Task: estimate the DFT-PBEsol result for H2CoO2 (Cm) (on the lattice of H2CdO2).
Answer: average nearest-neighbor distance ⟨d_NN⟩ 1.165 Å and average distance from the Co site to its 6 nearest neighbors 2.142 Å

Q: What does DFT-PBEsol give for Li2NbBiO6 (R3) (+3.6% biaxial strain in the (0001) plane, other dimensions held)?
A: The average nearest-neighbor distance ⟨d_NN⟩ is 1.992 Å, the minimum distance from Nb to its nearest neighbors is 1.853 Å and the d_max from Nb to its first coordination shell is 1.888 Å.

Q: What does DFT-PBEsol give for SrTiO3 (Amm2) (+1.6% uniaxial strain along [100], other dimensions held)?
A: The average nearest-neighbor distance ⟨d_NN⟩ is 2.077 Å, the minimum distance from Ti to its nearest neighbors is 1.902 Å and the d_max from Ti to its first coordination shell is 2.002 Å.

Q: What does DFT-PBEsol give for InGaO3 (R32) (+1% biaxial strain in the (0001) plane, other dimensions held)?
A: The average nearest-neighbor distance ⟨d_NN⟩ is 2.046 Å, the minimum distance from O to its nearest neighbors is 1.998 Å and the d_max from O to its first coordination shell is 2.107 Å.

Q: What does DFT-PBE give for CaMnPb2 (I-4m2, #119) (+2% biaxial strain parallel to (001), zero out-of-plane strain)?
A: The average nearest-neighbor distance ⟨d_NN⟩ is 3.095 Å, the minimum distance from Pb to its nearest neighbors is 2.860 Å and the d_max from Pb to its first coordination shell is 3.606 Å.

Task: estimate the DFT (r2SCAN) result for ordered W0.6Mo0.4Si2 (Fmmm, #69) (shear strain of +2.4% between the [100] and [001] directions).
Answer: average nearest-neighbor distance ⟨d_NN⟩ 2.586 Å, minimum distance from Si to its nearest neighbors 2.573 Å and d_max from Si to its first coordination shell 2.633 Å

Task: estimate the DFT-PBE result for Ta5N6 (P6_3/mcm, #193) (uniaxial strain ∥ [11-20]: +1.6%, transverse dimensions constant).
Answer: average nearest-neighbor distance ⟨d_NN⟩ 2.159 Å, minimum distance from Ta to its nearest neighbors 2.142 Å and d_max from Ta to its first coordination shell 2.219 Å

Q: What does DFT-PBEsol give for Tc2Al (I4/mmm) (-2.25% uniaxial strain along [001], other dimensions held)?
A: The average nearest-neighbor distance ⟨d_NN⟩ is 2.583 Å, the minimum distance from Tc to its nearest neighbors is 2.571 Å and the d_max from Tc to its first coordination shell is 3.127 Å.